{"compound": "NRe3", "space_group": "P-6m2", "system": "(11-20) surface, 8.4-Å-thick slab", "method": "rev-vdW-DF2", "WF [eV]": 5.08}